First-principles data

amorphous SiO$_{2}$ surface with a coverage of 4.1 OH/nm², etch step (*O)SiF3 + H2S(g) → *OH + SiF3(SH)(g) (H2S breaking the last Si-O back bond; once the site has reacted with 2 HF), reaction site: Si, initial bonds to F: 1.56, 1.57 and 1.57 Å, to O: 1.60 Å, bond broken: 1.60 Å, cell area: 1.45 nm² / HSE06-D3(BJ)//r2SCAN+rVV10 with a CCSD(T) cluster correction (remark: not checked against measurements; a better way to the gas may need less; one patch of a glass that a learned potential made; one site of one small amorphous model; the surface is metastable, as it has a lower form) / desorption energy of the gas-phase product 0.52 eV
Cl-covered Si(001)-2×1, reaction PH3(g) + Cl* → PH2* + HCl(g) (exchange with a surface group; the two bonds swap partners) at a surface Si atom, A = 2.36 nm² per surface cell / ωB97M-V//r2SCAN+rVV10 (remark: not checked against measurements; includes a rearrangement after desorption) / product desorption energy -0.26 eV